Within r²SCAN, a Ga atom (bonded to 4 O at 1.82 to 1.84 Å) in amorphous InGaZnO4 (defect-free, quenched sample 7) (remark: such values missed their lab check; a learned potential made the glass) is found to have a quadrupole interaction constant C_Q of the ⁷¹Ga nucleus of -4.8 MHz and an EFG tensor asymmetry of 0.54.
A Ga atom (bonded to 5 O; 3.44 Å from the defect) at interstitial H (charge +1; as a hydroxyl; nearest metals Ga at 2.5 Å, Ga at 2.6 Å, Ga at 2.6 Å, Ga at 3.2 Å and Ga at 3.3 Å) in amorphous form of Ga2O3 was studied in LAK on r2SCAN geometries (remark: such values missed their lab check; a learned potential made the glass), where its quadrupole interaction constant C_Q of the ⁷¹Ga nucleus equals -20.7 MHz.
Within HSE06 on r2SCAN geometries, a Ga atom (bonded to 4 O at 1.78 to 1.88 Å) in amorphous In-Ga-Zn oxide (In:Ga:Zn = 2:2:1) (defect-free, quenched sample 5) (remark: such values missed their lab check; a learned potential made the glass) is found to have a quadrupole interaction constant C_Q of the ⁷¹Ga nucleus of 26.1 MHz.